Simulation summary

Fd-3m Ge_(1−x)Zn_x with x = 1.56% (6.8×10²⁰ substitutional Zn atoms per cm³), periodic array of neutral dopants, at the undoped r2SCAN lattice, no spin-orbit coupling, conduction band edge taken at L by r2SCAN meta-GGA (remark: not checked against measurements; the Fermi level is uncertain) → Fermi level below the valence band edge 0.455 eV, Fermi level below the conduction band edge 0.793 eV
grain-boundary diffusion of B in the bcc W Σ13 (431)[-111] symmetric tilt boundary by RPBE (remark: the same calculation in r2SCAN missed its lab check) → energy of the substitutional B above the most stable state of B there 1.68 eV, energy of the interstitial B above the most stable state of B there 0.00 eV
aqueous cleavage of the Si-C bond of SiF3-C≡CH (a cluster model of a low-k film, as made or after a plasma) by OH⁻, 3 further explicit waters, etchant at 1 mol/L, an alternative to the lowest path found, associative path by PBE0-D3(BJ)/SMD//B3LYP-D4 (remark: this method missed its lab check; rough, as a constrained structure stands in for a saddle) → Gibbs energy barrier at 25 °C (largest rise from the reactants or any minimum reached first) 83.6 kJ/mol
a-In-Ga-O (cation ratio In:Ga = 1:2), O atom (bonded to 2 In and 1 Ga at 1.85 to 2.07 Å), defect-free, quenched sample 3 by r2SCAN meta-GGA (remark: such values missed their lab check; a learned potential made the glass) → quadrupole coupling C_Q of ¹⁷O 4.50 MHz, field-gradient asymmetry η 0.17
AuAl [P21/m], rearranged defect that replaces one Au with N, cell with β = 92° by DFT (PBEsol) (remark: not checked against measurements; a lower pair with a displaced host atom isn't counted) → formation energy relative to that of N's most stable site (extreme Au-rich limit, where a native defect costs no energy) 0.00 eV, formation energy relative to that of N's most stable site (extreme Al-rich limit, where a native defect costs no energy) 0.00 eV, formation energy relative to that of N's most stable site (chemical potentials midway between their two extremes) 0.00 eV
elementary step Si2H6* → 2 SiH3* on a CoSi2(111) slab with Si termination and 6.3 CH2CHCH2/nm² precoverage, 1.12 nm² cell by r2SCAN+rVV10//rev-vdW-DF2 (remark: the same calculation in rev-vdW-DF2 missed its lab check on clean surfaces' barriers; the surface itself rearranges; the search may have missed a lower arrangement of the layer; no saddle, and the path may rise further) → energy of the proposed path's top above the adsorbed reactant 2.91 eV, energy of the proposed path's top relative to the gas-phase reactant 2.56 eV
a-Ga-Zn-O (cation ratio Ga:Zn = 5:1), O atom (bonded to 3 Ga; 2.64 Å from the defect) at an O vacancy (charge +2; the missing O was bonded to 3 Ga; nearest metals Ga at 1.8 Å, Ga at 1.9 Å, Ga at 2.6 Å, Ga at 3.2 Å and Ga at 3.3 Å) by r2SCAN meta-GGA (remark: such values missed their lab check; a learned potential made the glass; includes a lasting rearrangement of the glass) → quadrupole coupling C_Q of ¹⁷O 5.70 MHz, field-gradient asymmetry η 0.14
zinc-blende CdTe [F-43m], Na on Cd's site by r2SCAN+rVV10 with HSE06 band edges + a polaron self-interaction correction (remark: spin-orbit coupling matters here, and is left out; may be too deep; this method missed its lab check) → transition level above valence band (0/-1) 0.16 eV, transition level below conduction band (0/-1) 1.41 eV; vs experimental value: CdTe (F-43m): defect level above the valence band 58.8 meV (for Na, substitutional acceptor, photoluminescence), defect level above the valence band 58.7 meV (for Na, acceptor on Cd site, 1s3/2 ground state)
adsorbate-free Cu (100) facet, O atom (in C5MoO5; bonded to C; one of 5 alike) of reacted Mo(CO)6 (split into C5MoO5 (on Cu) and CO (on Cu)), coverage 0.99 per nm² by r2SCAN ΔSCF on r2SCAN+rVV10 geometries (remark: its lab check passed, but had no case like this; other products may be lower) → core-level O 1s binding energy (from the Fermi level, calibrated to one measured line) 532.14 eV
hydroxyl-terminated α-Al2O3(0001) at a bridging OH coverage of 15.3 nm⁻², C atom (in a molecule with no bond to the surface; bonded to H, 2 C and Co; one of 5 alike) of intact adsorbed CoCp(CO)2, coverage 0.73 per nm² by r2SCAN ΔSCF on r2SCAN+rVV10 geometries (remark: not checked against measurements) → core-level C 1s binding-energy shift (relative to C bonded to H, 2 C and Co in gaseous CoCp(CO)2) -0.90 eV, initial-state part of the C 1s shift (relative to C bonded to H, 2 C and Co in gaseous CoCp(CO)2) -0.14 eV, final-state (screening) part of the C 1s shift (relative to C bonded to H, 2 C and Co in gaseous CoCp(CO)2) -0.76 eV
slab model of the monoclinic ZrO2 (001) surface (P21/c, free-standing, 6 cation layers), 2×1 cell, bare, doped with 1 Ta for Zr and 1 N for O per 54 Å² cell, dopants in the outermost cation layer by r2SCAN+rVV10 (remark: not checked against measurements) → mean effective coordination number of Ta 4.6, mean bond length of Ta 1.950 Å, mean Bader charge of Ta 2.80 e, mean number of cations bound to N 4, mean bond length of N 2.180 Å, mean Bader charge of N -1.67 e
the reaction Ru(acac)3* → Ru(CH3C(O)CHC(CH2)O)(acac)2* + H* on Ru(0001) precovered with 5.0 CH3 per nm², 1.59 nm² cell, acac: acetylacetonate by harmonic transition-state theory on r2SCAN+rVV10//rev-vdW-DF2 (remark: the same calculation in rev-vdW-DF2 missed its lab check on clean surfaces' barriers; may be too fast, as any rise to the separated fragments isn't counted) → log10 of the forward rate constant in s⁻¹ (200 °C) 12.2, log10 of the forward rate constant in s⁻¹ (300 °C) 12.3, log10 of the forward rate constant in s⁻¹ (400 °C) 12.5